Computed values

H-elimination step cyclo[CH(CH3)CH2CH2CH2CH2]* → cyclo[C(CH3)CH2CH2CH2CH2]* + H* on an Rh(211) slab; r2SCAN+rVV10//rev-vdW-DF2 (remark: the same calculation in rev-vdW-DF2 missed its lab check; the slab's lower magnetic state isn't used); activation barrier relative to the adsorbed reactant 0.31 eV; apparent activation energy relative to the gas-phase reactant -0.78 eV